DFT results

## gold dialuminide (AuAl2) (#225), suspended (110)-oriented film, 2.34 nm in thickness,, 11 atomic layers thick, [001] transport direction, T = 300 K
PBEsol on rescaled r2SCAN geometries results
remark: not checked against measurements
Sharvin conductance per unit width with EF shifted by -0.2 eV: 19.5 G₀/nm
Sharvin conductance per unit width with EF shifted by -0.1 eV: 19.2 G₀/nm
Sharvin conductance per unit width with EF shifted by +0.1 eV: 16.7 G₀/nm
Sharvin conductance per unit width with EF shifted by +0.2 eV: 17.2 G₀/nm